DFT results

compound & symmetry & method & result \\
\hline
cubic Y4C3 & No. 220 & Boltzmann equation in r2SCAN & relative coherence contribution to the lattice thermal conductivity at room temperature (BTE, r2SCAN) 15.62 %; ratio of maximum to minimum directional lattice thermal conductivity at room temperature from the Boltzmann transport equation with the r2SCAN functional 1.00; lattice thermal conductivity along the least conductive direction at room temperature (BTE, r2SCAN) 3.88 W/(m·K); mean relative phonon linewidth at room temperature (BTE, r2SCAN) 2.18 %; average κ_L at room temperature (BTE, r2SCAN) 3.88 W/(m·K) \\
monoclinic Mn3GeO8 & No. 6 & Boltzmann equation in r2SCAN & relative coherence contribution to the lattice thermal conductivity at room temperature (BTE, r2SCAN) 0.57 %; mean relative phonon linewidth at room temperature (BTE, r2SCAN) 0.65 % \\
hexagonal V2Ga2PtTe7 & No. 194 & Boltzmann equation in r2SCAN+D4 & relative coherence contribution to the lattice thermal conductivity at room temperature (BTE, r2SCAN) 1.00 %; mean phonon Γ/ω (r2SCAN+vdW, 300 K) 0.7 % \\
tetragonal Al2MgSiN4 & No. 121 & Boltzmann equation in r2SCAN & relative coherence contribution to the lattice thermal conductivity at room temperature (BTE, r2SCAN) 0.15 %; ratio of maximum to minimum directional lattice thermal conductivity at room temperature from the Boltzmann transport equation with the r2SCAN functional 1.06; lattice thermal conductivity along the least conductive direction at room temperature (BTE, r2SCAN) 118.72 W/(m·K); mean relative phonon linewidth at room temperature (r2SCAN) 0.2 %; average κ_L at room temperature (BTE, r2SCAN) 123.28 W/(m·K) \\
NaCaTi2W2Co4GeAs5 & Pm & Boltzmann equation in r2SCAN & relative coherence contribution to the lattice thermal conductivity at room temperature (BTE, r2SCAN) 2.57 %; ratio of the largest to the smallest principal lattice thermal conductivity at room temperature calculated with r2SCAN 4.7; minimum over directions of the r2SCAN lattice thermal conductivity (LTC) at room temperature 2.32 W/(m·K); mean relative phonon linewidth at room temperature (r2SCAN) 0.7 %; average κ_L at room temperature (BTE, r2SCAN) 7.82 W/(m·K) \\
monoclinic Sn2PbGeTe4 & No. 8 & Boltzmann equation in r2SCAN+rVV10 & relative coherence contribution to the lattice thermal conductivity at room temperature (BTE, r2SCAN) 29.84 %; ratio of maximum to minimum directional lattice thermal conductivity at room temperature from the Boltzmann transport equation with the r2SCAN functional 1.35; lattice thermal conductivity along the least conductive direction at room temperature (BTE, r2SCAN) 0.87 W/(m·K); mean relative phonon linewidth at room temperature (BTE, r2SCAN) 3.22 %; average κ_L at room temperature (BTE, r2SCAN) 1.03 W/(m·K) \\
triclinic Tl4Si2Te5Se & No. 2 & Boltzmann equation in r2SCAN+rVV10 & relative coherence contribution to the lattice thermal conductivity at room temperature (BTE, r2SCAN) 48.00 %; ratio of maximum to minimum directional lattice thermal conductivity at room temperature from the Boltzmann transport equation with the r2SCAN functional 1.42; lattice thermal conductivity along the least conductive direction at room temperature (BTE, r2SCAN) 0.20 W/(m·K); mean relative phonon linewidth at room temperature (BTE, r2SCAN) 6.60 %; average κ_L at room temperature (BTE, r2SCAN) 0.24 W/(m·K) \\
orthorhombic AlInO3 & No. 33 & Boltzmann equation in r2SCAN & relative coherence contribution to the lattice thermal conductivity at room temperature (BTE, r2SCAN) 21.64 %; ratio of maximum to minimum directional lattice thermal conductivity at room temperature from the Boltzmann transport equation with the r2SCAN functional 1.39; minimum over directions of the r2SCAN lattice thermal conductivity (LTC) at room temperature 2.50 W/(m·K); mean relative phonon linewidth at room temperature (BTE, r2SCAN) 2.48 %; average κ_L at room temperature (BTE, r2SCAN) 2.89 W/(m·K) \\
tetragonal ordered Mg0.75Cd0.25Po & No. 121 & Boltzmann equation in r2SCAN+rVV10 & relative coherence contribution to the lattice thermal conductivity at room temperature (BTE, r2SCAN) 2.83 %; ratio of maximum to minimum directional lattice thermal conductivity at room temperature from the Boltzmann transport equation with the r2SCAN functional 1.01; lattice thermal conductivity along the least conductive direction at room temperature (BTE, r2SCAN) 2.99 W/(m·K); mean phonon Γ/ω (r2SCAN+vdW, 300 K) 2.0 %; average κ_L at room temperature (BTE, r2SCAN) 3.01 W/(m·K) \\
orthorhombic HfCuTlTe3 & No. 62 & Boltzmann equation in r2SCAN+rVV10 & relative coherence contribution to the lattice thermal conductivity at room temperature (BTE, r2SCAN) 27.10 %; ratio of maximum to minimum directional lattice thermal conductivity at room temperature from the Boltzmann transport equation with the r2SCAN functional 3.97; lattice thermal conductivity along the least conductive direction at room temperature (BTE, r2SCAN) 0.21 W/(m·K); mean relative phonon linewidth at room temperature (BTE, r2SCAN) 5.20 %; average κ_L at room temperature (BTE, r2SCAN) 0.46 W/(m·K) \\
ottemannite tin sesquisulfide & - & Boltzmann equation in r2SCAN+rVV10 & relative coherence contribution to the lattice thermal conductivity at room temperature (BTE, r2SCAN) 7.77 %; ratio of maximum to minimum directional lattice thermal conductivity at room temperature from the Boltzmann transport equation with the r2SCAN functional 5.83; lattice thermal conductivity along the least conductive direction at room temperature (BTE, r2SCAN) 0.77 W/(m·K); mean relative phonon linewidth at room temperature (BTE, r2SCAN) 2.36 %; average κ_lat (r2SCAN+vdW, 300 K) 2.09 W/(m·K) \\
CuHg2AlS4 & I-4 & Boltzmann equation in r2SCAN & relative coherence contribution to the lattice thermal conductivity at room temperature (BTE, r2SCAN) 13.26 %; ratio of maximum to minimum directional lattice thermal conductivity at room temperature from the Boltzmann transport equation with the r2SCAN functional 1.09; lattice thermal conductivity along the least conductive direction at room temperature (BTE, r2SCAN) 0.83 W/(m·K); mean relative phonon linewidth at room temperature (BTE, r2SCAN) 4.62 %; average κ_L at room temperature (BTE, r2SCAN) 0.88 W/(m·K); average lattice thermal conductivity at room temperature for a grain size of 20 nm (r2SCAN) 0.44 W/(m·K) \\